Simulation summary

compound  symmetry  method  result
Ti3Nb3Si2  R32  r²SCAN  volume dependence of the magnetic moment, ∂ln m/∂ln V 1.85; bulk modulus −V(∂P/∂V) 160 GPa
Ac3K4O8Pu  R-3m  r²SCAN+U  magnetization 0.19 T